Calculated properties

Within PBE, tetragonal cadmium magnesium zinc selenide CdMgZn₂Se₄ in P-42m ((110) in-plane biaxial strain of +2.4%) is found to have a hole effective mass m_h* harmonically averaged over directions of 0.262 m_0, a total energy per atom referenced to zero strain of 8.032 meV atom⁻¹ and a mean in-plane stress (negative in compression) of 2.129 GPa. GaAl7P8 in Pm was studied in PBEsol, where its hole effective mass m_h* harmonically averaged over directions equals 0.415 m_0, its G_Hill equals 44.84 GPa, its E_Hill equals 114.7 GPa, its polycrystalline Poisson's ratio ν (Hill average) equals 0.279 and its calculated Vickers hardness (empirical relation) equals 6.771 GPa. monoclinic hafnium zirconium sulfide Hf₃ZrS₈ in C2/m (uniaxial [001] strain of +2%) was studied in rev-vdW-DF2, where its hole effective mass m_h* harmonically averaged over directions equals 0.651 m_0, its total energy per atom referenced to zero strain equals 3.779 meV atom⁻¹ and its axial stress under uniaxial loading (tensile positive) equals 2.780 GPa. Within r2SCAN+D3(BJ), orthorhombic silver copper oxide AgCu₃O₂ in Cmce ((001) in-plane biaxial strain of +2%) is found to have a hole effective mass m_h* harmonically averaged over directions of 0.505 m_0. Within r2SCAN, monoclinic In₂Al₃BN₆ in Cm (in the unit cell of Ga₂Al₃BN₆) (remark: doubtful) is found to have a hole effective mass m_h* harmonically averaged over directions of 1.232 m_0. Within r2SCAN, LaHfNO2 in Pmma (at 3 GPa) is found to have a hole effective mass m_h* harmonically averaged over directions of 0.635 m_0. Within PBE, rhombohedral magnesium zinc oxide Mg₄ZnO₅ in R-3m (+3% (10-10) biaxial strain, out-of-plane dimension fixed) is found to have a hole effective mass m_h* harmonically averaged over directions of 1.153 m_0, a total energy per atom referenced to zero strain of 19.28 meV atom⁻¹ and a mean in-plane stress (negative in compression) of 9.880 GPa. Within PBEsol, a two-dimensional structure of platinum oxide PtO₂ is found to have a hole effective mass m_h* harmonically averaged over directions of 2.451 m_0. Within PBE, a two-dimensional structure of bismuth sulfide Bi₂S₃ (uniaxial strain of +6% parallel to the shortest primitive vector, no Poisson relaxation) (remark: doubtful) is found to have a hole effective mass m_h* harmonically averaged over directions of 0.809 m_0. Within rSCAN, monoclinic indium gallium aluminum nitride InGa₃Al₂N₆ in Cm (uniaxial [010] strain of -1%) (remark: doubtful) is found to have a hole effective mass m_h* harmonically averaged over directions of 0.646 m_0. Within revPBE, monoclinic lithium lead oxide Li₂PbO₂ in C2/c (remark: doubtful) is found to have a hole effective mass m_h* harmonically averaged over directions of 1.565 m_0. KNaMg2As2 in P4mm (+3% biaxial strain in the (100) plane) was studied in PBEsol (remark: doubtful), where its hole effective mass m_h* harmonically averaged over directions equals 0.257 m_0. orthorhombic hafnium titanium oxide HfTi₃O₈ in C222 (uniaxial [010] strain of +1.2%) was studied in LDA (remark: doubtful), where its hole effective mass m_h* harmonically averaged over directions equals 2.535 m_0. rhombohedral indium gallium aluminum oxide InGa₂AlO₆ in R3 (-4.5% (0001) biaxial strain, out-of-plane dimension fixed) was studied in LDA (remark: doubtful), where its hole effective mass m_h* harmonically averaged over directions equals 2.124 m_0. A sheet of SnMgO2 was studied in r2SCAN (remark: doubtful), where its hole effective mass m_h* harmonically averaged over directions equals 1.577 m_0. Hf3ZrO8 in I-42m (+2% uniaxial strain along [001]) was studied in PBEsol (remark: doubtful), where its hole effective mass m_h* harmonically averaged over directions equals 1.206 m_0. Within vdW-DF-cx, monoclinic silver lead oxide Ag₂PbO₂ in C2/c ((001) in-plane biaxial strain of -1.5%) (remark: doubtful: it relaxed to a cell whose proportions differ from the given one's by over 8%) is found to have a hole effective mass m_h* harmonically averaged over directions of 1.171 m_0, a total energy per atom referenced to zero strain of 1.032 meV atom⁻¹ and a mean in-plane stress (negative in compression) of -0.672 GPa. Within r2SCAN, monoclinic zirconium titanium oxide ZrTi₃O₈ in P2 (uniaxial [001] strain of +0.8%) is found to have a hole effective mass m_h* harmonically averaged over directions of 2.167 m_0, a total energy per atom referenced to zero strain of 0.547 meV atom⁻¹ and an axial stress under uniaxial loading (tensile positive) of 2.039 GPa. Within r2SCAN, orthorhombic potassium aluminum zirconium oxide KAlZr₂O₆ in Amm2 (remark: doubtful) is found to have a hole effective mass m_h* harmonically averaged over directions of 2.510 m_0. Within PBEsol, KYF4 in R-3m (remark: doubtful) is found to have a hole effective mass m_h* harmonically averaged over directions of 4.180 m_0. Within RPBE, trigonal WMoSeTe₃ in P-3m1 is found to have a hole effective mass m_h* harmonically averaged over directions of 0.969 m_0. Within r2SCAN, KCNTe in Pbcm is found to have a hole effective mass m_h* harmonically averaged over directions of 1.796 m_0. Within GLLB-SC, hexagonal molybdenum tungsten sulfide MoWS₄ in P-6m2 ((0001) in-plane biaxial strain of -0.8%) is found to have a hole effective mass m_h* harmonically averaged over directions of 0.791 m_0. orthorhombic potassium magnesium titanium oxide K₂MgTiO₄ in Pmm2 was studied in PBEsol (remark: doubtful), where its hole effective mass m_h* harmonically averaged over directions equals 1.680 m_0. monoclinic calcium zinc oxide CaZn₃O₄ in C2/m was studied in LDA (remark: doubtful), where its hole effective mass m_h* harmonically averaged over directions equals 0.841 m_0. Within PBEsol, orthorhombic ZrGe₃O₈ in C222 ((100) in-plane biaxial strain of -1%) (remark: doubtful) is found to have a hole effective mass m_h* harmonically averaged over directions of 2.496 m_0. Within PBEsol, β-NbNO ((001) in-plane biaxial strain of -1.5%) (remark: doubtful) is found to have a hole effective mass m_h* harmonically averaged over directions of 1.371 m_0. cubic ruthenium oxide RuO₄ in P-43n was studied in r2SCAN+D3(BJ), where its hole effective mass m_h* harmonically averaged over directions equals 3.640 m_0. CaPb3S2Se2 in R-3m was studied in PBE, where its hole effective mass m_h* harmonically averaged over directions equals 0.187 m_0. MoSSe in Cm (+0.5% biaxial strain in the (100) plane) was studied in vdW-DF2, where its hole effective mass m_h* harmonically averaged over directions equals 0.841 m_0. Within PBEsol, triclinic Ti₂SiGeN₄O₂ in P1 (remark: doubtful) is found to have a hole effective mass m_h* harmonically averaged over directions of 1.782 m_0. HfPtS4 in P2/m (+1.6% biaxial strain in the (001) plane) was studied in optB88-vdW, where its hole effective mass m_h* harmonically averaged over directions equals 0.588 m_0, its total energy per atom referenced to zero strain equals 3.435 meV atom⁻¹ and its mean in-plane stress (negative in compression) equals 1.633 GPa.